r²SCAN run on BiPdIrO6 [P42nm] finished: ρ × λ (worst axis) = 157 ×10⁻¹⁶ Ω m², spin polarisation of the current = -2 %
r²SCAN run on Nb8PdSi2Sb4 [I-42m] finished: ρ × λ (worst axis) = 21.2 ×10⁻¹⁶ Ω m²
r²SCAN run on Sr2Ag3In2 [Cmcm, orthorhombic] finished: ρ × λ (worst axis) = 34.6 ×10⁻¹⁶ Ω m²
r²SCAN run on CrFe [P4/nmm, tetragonal] finished: ρ × λ (worst axis) = 314 ×10⁻¹⁶ Ω m²
r²SCAN run on ZrPtIn2 [Cmcm, orthorhombic] finished: ρ × λ (worst axis) = 33.6 ×10⁻¹⁶ Ω m²
r²SCAN run on Y4AgZnAl2 [R-3m] finished: ρ × λ (worst axis) = 20.6 ×10⁻¹⁶ Ω m²
r²SCAN run on dinickel germanide [Pmmn, orthorhombic] finished: ρ × λ (worst axis) = 26.6 ×10⁻¹⁶ Ω m²
r²SCAN run on FeRh4Zn2Si [P4/mmm, tetragonal] finished: ρ × λ (worst axis) = 26.5 ×10⁻¹⁶ Ω m², spin polarisation of the current = 38 %